Computed values

When CdBeGeS₃O (P1, No. 1) is calculated with DFT (PBEsol), the hole effective mass m<sub>h</sub>* harmonically averaged over directions is 1.552 m_e, the isotropic shear modulus μ (Hill approximation) is 27.44 GPa, the E<sub>Hill</sub> is 71.38 GPa, the highest phonon frequency at q = 0 for the cell used in the calculation is 792.8 cm^-1, the excess enthalpy over a mechanical mixture of I-4 BeCdGeO<sub>4</sub> and I-4 BeCdGeS<sub>4</sub> is 33.13 meV atom⁻¹ and the isotropic Poisson ratio (VRH) is 0.301.
When K<sub>3</sub>AgBr<sub>3</sub>I (Cm, No. 8) is calculated with DFT (PBEsol) (remark: doubtful), the hole effective mass m<sub>h</sub>* harmonically averaged over directions is 4.519 m_e.